Calculated properties

crystal; space group; method; result; expt.
Cu1 F6 K2 Mn1; Cmmm; r²SCAN+U; E_form -2.72 eV atom⁻¹; -
K2CoS3; C2/m; r2SCAN meta-GGA; calculated minimum direct energy gap 0.31 eV; -
Cu1 Li3 O3; P42/mnm; HSE06 hybrid DFT; calculated energy gap 2.58 eV; Cu1 Li3 O3 (phase not stated): band gap = 0.88 eV (298 K, n-type)
Br4 Na2 Pd1; P21/c; HSE06 hybrid DFT; calculated energy gap 2.31 eV; -